Simulation summary

When a-Si$_{0.53}$Mg$_{0.33}$Y$_{0.14}$O$_{0.868}$N$_{0.488}$ is calculated with r2SCAN (remark: a learned potential made the glass), the formation energy per atom (ΔE$_f$) is -2.349 eV/atom.

When amorphous Si93Ti7 oxynitride with 23% N is calculated with r2SCAN (remark: a learned potential made the glass), the formation energy per atom (ΔE$_f$) is -2.421 eV/atom.

When a-Ge$_8$As$_{27}$Sb$_{23}$Te$_{34.4}$Se$_{7.6}$ is calculated with r2SCAN+D3 (remark: a learned potential made the glass), the formation energy per atom (ΔE$_f$) is 0.0347 eV/atom.

When a-Ga$_{13}$Si$_7$Se$_{80}$ is calculated with r2SCAN+D3 (remark: a learned potential made the glass), the formation energy per atom (ΔE$_f$) is -0.210 eV/atom.

We ran r2SCAN on a-(Al$_2$O$_3$)$_{0.55}$(Ta$_2$O$_5$)$_{0.45}$ (remark: a learned potential made the glass) and found that its formation energy per atom (ΔE$_f$) is -3.042 eV/atom.

We ran r2SCAN+D3 on a-Ge$_{17}$As$_{11}$Sb$_{20}$Se$_{52}$ (remark: a learned potential made the glass) and found that its formation energy per atom (ΔE$_f$) is -0.124 eV/atom.

When amorphous Al50La45Si5 oxide is calculated with r2SCAN (remark: a learned potential made the glass), the formation energy per atom (ΔE$_f$) is -3.394 eV/atom.

We ran r2SCAN on a-(SiO$_2$)$_{0.582}$(La$_2$O$_3$)$_{0.277}$(Al$_2$O$_3$)$_{0.142}$ (remark: a learned potential made the glass) and found that its formation energy per atom (ΔE$_f$) is -3.317 eV/atom.

When amorphous Sb12Si6Te59S23 is calculated with r2SCAN+D3 (remark: a learned potential made the glass), the formation energy per atom (ΔE$_f$) is -0.0878 eV/atom.

When a-Ge$_7$As$_{21}$S$_{72}$ is calculated with r2SCAN+D3 (remark: a learned potential made the glass), the formation energy per atom (ΔE$_f$) is -0.0828 eV/atom.

We ran r2SCAN on a-Si$_{0.7}$Sr$_{0.3}$O$_{1.133}$N$_{0.378}$ (remark: a learned potential made the glass) and found that its formation energy per atom (ΔE$_f$) is -2.547 eV/atom.

We ran r2SCAN on amorphous Al50Si23La15Y12 oxide (remark: a learned potential made the glass) and found that its formation energy per atom (ΔE$_f$) is -3.264 eV/atom.

When amorphous Si54Mg46 oxide is calculated with r2SCAN (remark: a learned potential made the glass), the formation energy per atom (ΔE$_f$) is -2.914 eV/atom.

We ran r2SCAN+D3 on amorphous Ge31Sb17Te45.2S6.8 (remark: a learned potential made the glass) and found that its formation energy per atom (ΔE$_f$) is 0.0116 eV/atom.

We ran r2SCAN on a-(Al$_2$O$_3$)$_{0.482}$(Ta$_2$O$_5$)$_{0.272}$(SiO$_2$)$_{0.246}$ (remark: a learned potential made the glass) and found that its formation energy per atom (ΔE$_f$) is -3.024 eV/atom.

When a-Si$_{11.5}$As$_{24}$Sb$_{23}$Te$_{41.5}$ is calculated with r2SCAN+D3 (remark: a learned potential made the glass), the formation energy per atom (ΔE$_f$) is 0.0436 eV/atom.

We ran r2SCAN on a-(SiO$_2$)$_{0.773}$(Y$_2$O$_3$)$_{0.153}$(Ta$_2$O$_5$)$_{0.074}$ (remark: a learned potential made the glass) and found that its formation energy per atom (ΔE$_f$) is -3.124 eV/atom.

When amorphous As30Ge18Si10Te34.4Se7.6 is calculated with r2SCAN+D3 (remark: a learned potential made the glass), the formation energy per atom (ΔE$_f$) is 0.0370 eV/atom.

We ran r2SCAN on a-Si$_{0.39}$Sr$_{0.39}$Mg$_{0.22}$O$_{0.96}$N$_{0.287}$ (remark: a learned potential made the glass) and found that its formation energy per atom (ΔE$_f$) is -2.62 eV/atom.

We ran r2SCAN+D3 on a-As$_{24}$Se$_{76}$ (remark: a learned potential made the glass) and found that its formation energy per atom (ΔE$_f$) is 0.0227 eV/atom.

When a-Ge$_{14}$As$_{27}$Te$_{59}$ is calculated with r2SCAN+D3 (remark: a learned potential made the glass), the formation energy per atom (ΔE$_f$) is 0.0889 eV/atom.

We ran r2SCAN+D3 on a-As$_{25}$Te$_{51}$Se$_{24}$ (remark: a learned potential made the glass) and found that its formation energy per atom (ΔE$_f$) is 0.0695 eV/atom.

We ran r2SCAN+D3 on amorphous As27Si19Ge14Te32.8Se7.2 (remark: a learned potential made the glass) and found that its formation energy per atom (ΔE$_f$) is 0.0323 eV/atom.

We ran r2SCAN+D3 on amorphous As22Ge12Te66 (remark: a learned potential made the glass) and found that its formation energy per atom (ΔE$_f$) is 0.0880 eV/atom.

We ran r2SCAN on amorphous Si87Ti7Mg6 oxide (remark: a learned potential made the glass) and found that its formation energy per atom (ΔE$_f$) is -2.921 eV/atom.

When amorphous Sb21Se79 is calculated with r2SCAN+rVV10 (remark: a learned potential made the glass), the formation energy per atom (E$_{form}$) is -0.0344 eV/atom.

We ran r2SCAN on amorphous La48Si47Ti5 oxynitride with 40% N (remark: a learned potential made the glass) and found that its formation energy per atom (ΔE$_f$) is -2.551 eV/atom.

We ran r2SCAN+D3 on a-Si$_{18}$As$_{27}$Te$_{45.1}$Se$_{9.9}$ (remark: a learned potential made the glass) and found that its formation energy per atom (ΔE$_f$) is 0.0119 eV/atom.

When a-Ge$_{18}$As$_{41}$Te$_{5.7}$S$_{35.3}$ is calculated with r2SCAN+D3 (remark: a learned potential made the glass), the formation energy per atom (ΔE$_f$) is -0.0553 eV/atom.

When a-Si$_{19}$Te$_{32.4}$Se$_{48.6}$ is calculated with r2SCAN+D3 (remark: a learned potential made the glass), the formation energy per atom (ΔE$_f$) is -0.163 eV/atom.

When amorphous Si58Ta31Sc11 oxide is calculated with r2SCAN (remark: a learned potential made the glass), the formation energy per atom (ΔE$_f$) is -2.98 eV/atom.

We ran r2SCAN+D3 on amorphous Ge32Ga5Te63 (remark: a learned potential made the glass) and found that its formation energy per atom (ΔE$_f$) is 0.00534 eV/atom.